Simulation summary

Task: estimate the r2SCAN+rVV10 result for a surface O atom (bonded to 3 Ir, and to Si of the adsorbate; 0.1 Å above the adsorbate-free surface's top heavy atom) beside intact adsorbed SiHCl3 on Ir(111) with one fcc-bound O atom per four top-layer Ir atoms (2×2 periodicity) (coverage 0.98 per nm²) (remark: partly dissociated, with a bond stretched by over 18%; at best metastable, as a reacted form is lower).
Answer: shortest bond length O-Ir 2.14 Å, longest bond length O-Ir 2.15 Å and bond length O-Si (to the adsorbate) 1.83 Å